DFT results

Ba3AlP3 (Pnma) | r2SCAN+rVV10 | C11: 60.9 GPa | C12: 27.3 GPa | C13: 23.6 GPa | C22: 76.6 GPa | C23: 20.5 GPa | C33: 63.1 GPa